| Formula | Symmetry | System | Theory | Remark | Distance from the Sn atom to its nearest neighbour, Al (charge +1) [Å] | Displacement of the Sn atom from the lattice site (charge +1) [Å] |
|---|---|---|---|---|---|---|
| AlIn3As4 | P-43m | tin-on-arsenic substitution, an ordered alloy | r2SCAN+rVV10 | this charge state isn't settled | 2.62 | 0.13 |